* a-InGaZnO₄ at a low density of 4.75 g/cm³, O atom (bonded to 3 In and 1 Zn; to 2 In and 1 Zn without the defect; 3.09 Å from the defect) at interstitial H (charge -1; as H on metal; nearest metals In at 1.8 Å, Ga at 2.8 Å, In at 3.1 Å, In at 3.1 Å and Zn at 3.2 Å): r2SCAN meta-GGA (remark: not checked against measurements; a learned potential made the glass; usually not the lowest form at this charge; without the cell's charged background, about 0.2 eV higher per unit of positive charge; with the core hole its sign may differ) initial-state ΔBE(O 1s) vs. the O mean in the defect-free film 0.30 eV, O 1s binding energy shift in the initial-state approximation, relative to the same atom without the defect 0.20 eV
* methylated a-SiO₂ slab modeling SiOCH, bearing 2.8 Si-CH₃ groups and 1.4 OH groups per nm², reaction [C4H10O3P]* + Ru(tmm)(CO)3 → [C4H10O3P]Ru(tmm)(CO)2* + CO (Ru(tmm)(CO)3 = tricarbonyl(trimethylenemethane)ruthenium) at a full inhibitor layer of butylphosphonic acid (bound by BuPO3H2 + OH* → PC4H10O3* + H2O; 0.7 per nm²), 1.45 nm² of surface per supercell: r²SCAN+rVV10 (remark: not checked against measurements; an unconfirmed saddle; one patch of a glass that a learned potential made; the slab may have a lower form) ETS relative to the separated reactants 1.33 eV, activation energy Ea referenced to the adsorbed state 1.93 eV